Simulation summary

r²SCAN run on La in contact with 3C-SiC(110) finished: interfacial energy γ = 1.14 J m-2
r²SCAN run on ScGe in contact with ZnO(0001̄) finished: interfacial energy γ = -5.36 J m-2
r²SCAN run on LaC₂ in contact with ZnO(0001̄) finished: interfacial energy γ = -3.45 J m-2
r²SCAN run on TiNi in contact with Ge(100) finished: interfacial energy γ = 0.37 J m-2